First-principles data

Compound  Space group  System  Method  Remark  Result
pristine Mo(110)  -  surface Mo atom (bonded to 10 Mo, and to Si of the adsorbate; level with the adsorbate-free surface's top heavy atom; one of 2 alike) beside reacted SiH3Cl (split into SiH2 (on Mo), H (on Mo) and Cl (on Mo)), adsorbed at an areal density of 0.89/nm²  RPBE ΔSCF on r2SCAN+rVV10 geometries  its lab check passed, but had no case like this; other products may be lower  binding energy of the Mo 3d5/2 photoemission line (zero at the Fermi level, calibrated using one measured line) 227.64 eV; Mo 3d5/2 BE shift from the substrate signal -0.26 eV
SiO2(101) (α-cristobalite, 4.9 NH2 nm⁻²)  -  surface N atom (bonded to 3 H and Si; donating an H bond to Cl, donating an H bond to N; level with the adsorbate-free surface's top heavy atom) beside reacted HCl (split into Cl (with no bond to the surface) and H (on N)), adsorbed at an areal density of 0.61/nm²  r2SCAN ΔSCF on r2SCAN+rVV10 geometries  its lab check passed, but had no case like this; one of several forms of this termination; the surface is metastable, as it has a lower form; other products may be lower  N 1s binding energy (referenced to the vacuum level of the adsorbate-free surface, calibrated to one measured line) 405.14 eV
HfO2  Pca21  W on Hf's site, charge +1, spin 1/2, about C1 symmetry, nucleus: Hf with 7 O at 2.03 to 2.26 Å, 3.48 Å from the atom with the most spin  PBEsol on HSE06 geometries  hardly checked against measurements for such a metal; the electron may be partly the host's own; the isotropic part lacks core polarization  A_iso(¹⁷⁷Hf) 8.96 MHz; ¹⁷⁷Hf anisotropic hyperfine parameter b (A∥ = a + 2b) 0.39 MHz
β-Si3N4  -  Mg-B pair (MgSi–BSi), most stable configuration of each charge state  DD-r2SCAN  the supercell may bias an open shell's anisotropy; not checked against measurements  gradient of formation energy against tensile biaxial strain, (001) plane, charge -2, p-type limit (EF at VBM) -78 meV/%; minimum ∂E_form/∂ε over orientations, uniaxial tension along [100] with lateral relaxation, charge state -2, Fermi level at Ev -72 meV/%; maximum strain derivative of the defect formation energy over orientations, uniaxial tension along [100], charge state -2, Fermi level at the VBM 26 meV/%
heavily zirconium-doped GaN (P63mc, 6.25% of the gallium replaced, 2.7×10²¹ dopant atoms/cm³)  -  periodic dopants in the neutral charge state, lattice vectors of the r2SCAN-relaxed undoped host, spin-orbit effects omitted  TASK on r2SCAN geometries  not checked against measurements; the mass is rough, as the band is strongly mixed; dopant states pin the Fermi level, so the carrier count is an estimate  band velocity relative to the undoped band's (corrected for the array's band folding, conduction band, at the level that 0.5 electrons per dopant would reach) 0.96
reaction Al(Me-amd)(CH3)* → Al(CH3)* + Me-amd* on Al-terminated Ni2Al3(10-11)  -  Me-amd: N,N'-dimethylacetamidinate  harmonic transition-state theory on optB88-vdW//rev-vdW-DF2  the same calculation in rev-vdW-DF2 missed its lab check on barriers  log10(k1/s⁻¹), forward step, T = 200 °C 4.6; log10(k1/s⁻¹), forward step, T = 300 °C 6.3; log10(k1/s⁻¹), forward step, T = 400 °C 7.4; log10 of the reverse rate constant in s⁻¹ at 300 °C, per site at unit coverages 5.3
hydrogen interstitial (H_i) in a-In-Sn-Zn-O with In:Sn:Zn = 1:1:1  -  sample #6, 150 atoms  HISS  a learned potential made the glass; the activation energy is too high, to judge by measurements on In-Ga-Zn oxides  activation energy for long-range migration out of the deepest trap site, charge +1 1.60 eV
GaN (wurtzite), Mg content 16.7% and Ti content 16.7% of cation sites  -  ε = +2% (biaxial), (0001) film, Ga32Mg8Ti8N48 SQS supercell, collective wurtzite-to-wurtzite inversion via the layered-hexagonal geometry  LDA  not checked against measurements  polarisation switching barrier 254.7 meV per formula unit; energy difference between the reversed and initial states at fixed dopant positions 0.6 meV per formula unit; Psp (half the switching charge along c) 120.5 μC/cm²
wurtzite GaN  P6_3mc  Sc-Mn pair (ScGa–MnGa), charge +2, spin 1, about Cs symmetry, nucleus: Ga with 4 N at 1.92 to 2.08 Å, 3.19 Å from the atom with the most spin  HSE06  the isotropic part lacks core polarization  gallium-69 hyperfine parameter along the principal axis of weakest coupling 21.6 MHz; middle principal value of A(⁶⁹Ga) by magnitude 21.8 MHz; largest-magnitude principal value of the ⁶⁹Ga hyperfine tensor 27.0 MHz
(CH3)2NNH2 adsorbed on Ir(111) precovered with 7.8 Cl per nm²  -  1.03 nm² cell  r2SCAN+rVV10//rev-vdW-DF2  the same calculation in rev-vdW-DF2 missed its lab check on clean surfaces; the search may have missed a lower arrangement of the layer  adsorption energy E_ads (negative = bound) -1.60 eV; adsorption energy relative to that on the clean surface (positive = destabilized) 0.59 eV
hydroxylated wurtzite ZnO(0001), with 5.6 bridging OH per nm²  -  surface Zn atom (bonded to 4 O; 1.3 Å below the adsorbate-free surface's top heavy atom) beside intact adsorbed trisilylamine, coverage 0.92 per nm²  HSE06 ΔSCF on r2SCAN+rVV10 geometries  its lab check passed, but had no case like this; the slab has an unscreened polarization field; the slab's own field lowers the top's lines by roughly 0.2 eV against the substrate's; at best metastable, as a reacted form is lower; a bond of the surface opens  Zn 2p3/2 BE shift from the substrate signal 0.29 eV
a-In–Ga–Zn–O with cation ratio In:Ga:Zn = 2:1:3  -  H atom (neighbours In at 1.76 Å (which has 4 O), Zn at 1.99 Å (4 O); nearest O at 2.48 and 2.52 Å; H at 2.17 Å) at an O vacancy holding two H (charge 0; as two H on metals; the missing O was bonded to 3 In and 1 Zn; nearest metals In at 2.0 Å, Zn at 2.3 Å, In at 2.5 Å, In at 2.5 Å and Zn at 2.6 Å)  HSE06 on r2SCAN geometries  such values missed their lab check, which had only other elements; a learned potential made the glass  ²H quadrupolar coupling constant (C_Q) 0.064 MHz; electric field gradient asymmetry parameter 0.09
the transition state of the gas-phase protolysis NbCl5 + PH3 → Nb(PH2)Cl4 + HCl  -  singlet path  ωB97X-D3(BJ)  -  unsigned imaginary frequency νi 764 1/cm; Hirshfeld group charge Q of the atoms originating from the first reactant -0.06 e
beta-Ga2O3  C2/m  Cl on O's site next to Zn on Ga's site, charge +1, spin 1/2, on the Ga site with 4 O at a mean 1.84 Å and the O site with 3 Ga at a mean 1.91 Å, about C1 symmetry, nucleus: Ga with 4 O at 1.81 to 1.89 Å, 3.26 Å from the atom with the most spin  PBEsol on HSE06 geometries  the isotropic part lacks core polarization  isotropic hyperfine parameter a(⁶⁹Ga) -32.4 MHz; Ga-69 dipolar hyperfine constant A_dip (A∥ = A_iso + 2A_dip) -1.05 MHz
ordered Mg0.5Zn0.5O  Pmc2_1  substitutional Mo impurity at the Mg site (MoMg), ordered alloy  DD-RSH-CAM  -  distance between Mo and its nearest neighbor O in the +4 charge state 1.73 Å; Mo off-site displacement, q = +4 0.04 Å; distance between Mo and its nearest neighbor O in the +3 charge state 1.80 Å; Mo off-site displacement, q = +3 0.09 Å; distance between Mo and its nearest neighbor O in the +2 charge state 1.90 Å; Mo off-site displacement, q = +2 0.23 Å
SiCl3 adsorbed on Si-terminated NbSi2(10-12) precovered with 3.9 Si per nm²  -  1.53 nm² cell  RPBE//rev-vdW-DF2  the same calculation in rev-vdW-DF2 missed its lab check on clean surfaces; the surface itself rearranges; the search may have missed a lower arrangement of the layer  formation energy w.r.t. HCl(g) + SiH4(g) + H2(g) -2.69 eV; adsorption energy relative to that on the clean surface (positive = destabilized) -0.61 eV